Simulation summary

Within r2SCAN, nitrogen replacing carbon (site 1 of 2) in monoclinic TiNb2C3 (C2/m, no. 12) (1 in 18) is found to have a lattice constant a of 5.426 Å, a lattice constant b of 9.398 Å, a lattice constant c of 5.430 Å, a mean distance from the doped site to its 6 nearest neighbours of 2.251 Å and a change in volume per atom of -0.239 %.
Within PBEsol+DMFT, hexagonal IrV3Zr2 (P63/mmc, no. 194) is found to have a largest lasting moment of a d shell in the paramagnet of 0.251 μB, a largest instantaneous moment of a d shell of 1.924 μB and a mass enhancement of the quasiparticles of 1.218.
The (100) surface of BaAgVTe3 (P21/m) (7.8 Å film) was studied in HISS, where its electron affinity equals 3.77 eV.
Within PET-OMat-S (machine-learned potential), tetragonal Ni2V5Ta (P-4m2, no. 115) is found to have a transverse speed of sound in a polycrystal of 3.268 km/s and an elastic Debye temperature of 457.4 K.
As substituting for Te in CaLaCuSe2Te (Cmcm) (1 in 6) was studied in r²SCAN+rVV10 (remark: doubtful: the moment doesn't fit the electron count, so bands are partly filled on this k-mesh), where its net spin moment of the cell equals 0.652 μB and its largest spin moment on one atom equals 0.121 μB.
Within PBEsol, tetragonal Ni2Ru5FeCo8 (I-42m, no. 121) is found to have a magnetic moment of 0.54 μB per atom.
Within MACE-MPA-0 (machine-learned potential), hexagonal Bi2Sn3PdSr3 (P-62m, no. 189) is found to have a formation energy of -0.65 eV per atom.
Within MACE-MPA-0+D3(BJ) (machine-learned potential), the neutral gallium vacancy (site 3 of 5) in trigonal Ga5In3Se8 (P3m1, no. 156) (64-atom cell, from the pure elements) is found to have a formation energy of 1.91 eV.
Within r2SCAN, the (11-20) surface plane of rhombohedral Sn3Pt2 (R-3c, no. 167) (10.2 Å film) is found to have a density of states within about 0.2 eV of the Fermi level of 0.460 states/eV per atom.
Within sX-LDA, In2Al3P4Sb (R3m) is found to have a computed band gap of 0.78 eV.
The (110) surface of TiTaNbRh (P4mm) (6.7 Å film) was studied in r2SCAN, where its surface energy equals 2.39 J/m².
Within HSE06, the neutral nitrogen vacancy in tetragonal InVSc2N (P4/mmm, no. 123) (30-atom cell) is found to have a density of states within about 0.4 eV of the Fermi level of 0.332 states/eV per atom, a spin polarisation near the Fermi level of 23.04 %, a net spin moment of the cell of 17.49 μB and a largest spin moment on one atom of 2.169 μB.